Computed values

[r2SCAN] MgCdSn2O6 [R3]: conduction-band effective mass = 0.26 m_e
[LDA] MgTiSnO5 [Cmc21]: conduction-band effective mass = 1.32 m_e
[r2SCAN+D3(BJ)-ATM] ScSbTe3 [P2/m, no. 10]: conduction-band effective mass = 0.36 m_e
[LDA] BiSb5Se2Te7 [Cm, no. 8], 2D form, thickness 1 layer: conduction-band effective mass = 0.11 m_e
[r2SCAN] In3AlCdMgS8 [R3m, no. 160]: conduction-band effective mass = 0.45 m_e
[rVV10] 2H-tungsten telluride: conduction-band effective mass = 0.46 m_e
[PBE] AlIn2ScYN5 [Imm2, no. 44]: conduction-band effective mass = 0.21 m_e
[PBE] Ti2SnZrBa4O12 [Pmm2, no. 25]: conduction-band effective mass = 2.45 m_e